Calculations on the gas-phase dissociative ionization e⁻ + AlH2(NEtMe2) → AlH(NEtMe2)⁺ + H + 2 e⁻ with ωB97M-V//ωB97X-D3(BJ) (remark: not checked against measurements) yield a thermochemical threshold energy at 0 K of 8.51 eV.

Calculations on Bi–Cl bond scission on electron attachment to gas-phase BiCl giving Bi⁻ and neutral Cl with ωB97M-V//ωB97X-D3(BJ) (remark: not checked against measurements) yield a thermochemical threshold energy at 0 K of 1.98 eV.